{"compound": "BBa3O3Sb", "space_group": "P63/mmc", "system": "negative charge carriers (e⁻)", "method": "r²SCAN with spin–orbit coupling", "(S²σ/τ)_max at T = 600 K [×10¹⁰ W/(m K² s)]": 42, "(S²σ/τ)_max at T = 900 K [×10¹⁰ W/(m K² s)]": 52}
{"compound": "O9Sr4Ta2", "space_group": "P63/m", "system": "negative charge carriers (e⁻)", "method": "r²SCAN with spin–orbit coupling", "(S²σ/τ)_max at T = 300 K [×10¹⁰ W/(m K² s)]": 3.3}
{"compound": "pseudowollastonite-type barium metagermanate", "system": "hole transport", "method": "r²SCAN with spin–orbit coupling", "remark": "The holes are so heavy that they may hop rather than move in bands, which the calculation assumes", "(S²σ/τ)_max at T = 300 K [×10¹⁰ W/(m K² s)]": 4.7}
{"compound": "orthorhombic aluminium molybdate", "system": "hole transport", "method": "HSE06", "(S²σ/τ)_max at T = 300 K [×10¹⁰ W/(m K² s)]": 7.3, "(S²σ/τ)_max at T = 600 K [×10¹⁰ W/(m K² s)]": 11}
{"compound": "As2Ge3Te6", "space_group": "R-3m", "system": "negative charge carriers (e⁻)", "method": "r²SCAN with spin–orbit coupling", "remark": "The undoped crystal's own electrons and holes change the coefficient by 10 μV/K or more up to 10¹⁸ per cm³ at 300 K, up to 10²⁰ at 600 K and up to 10²⁰ at 900 K, and the second set's often at heavier doping and lower temperature too. Those values, of which some even have their sign reversed, hang on the gap, and on giving electrons and holes the same relaxation time. r2SCAN usually makes a gap too narrow", "(S²σ/τ)_max at T = 300 K [×10¹⁰ W/(m K² s)]": 37, "(S²σ/τ)_max at T = 600 K [×10¹⁰ W/(m K² s)]": 100, "(S²σ/τ)_max at T = 900 K [×10¹⁰ W/(m K² s)]": 160}
{"compound": "Ag2BaO4", "space_group": "I41/a", "system": "hole transport", "method": "HSE06 with spin–orbit coupling", "remark": "The holes are so heavy that they may hop rather than move in bands, which the calculation assumes", "(S²σ/τ)_max at T = 300 K [×10¹⁰ W/(m K² s)]": 15, "(S²σ/τ)_max at T = 600 K [×10¹⁰ W/(m K² s)]": 17, "(S²σ/τ)_max at T = 900 K [×10¹⁰ W/(m K² s)]": 18}
{"compound": "ordered Mg0.9375Zn0.0625O", "space_group": "P4/mmm", "system": "hole transport", "method": "HSE06 with spin–orbit coupling", "(S²σ/τ)_max at T = 300 K [×10¹⁰ W/(m K² s)]": 12, "(S²σ/τ)_max at T = 600 K [×10¹⁰ W/(m K² s)]": 23, "(S²σ/τ)_max at T = 900 K [×10¹⁰ W/(m K² s)]": 29}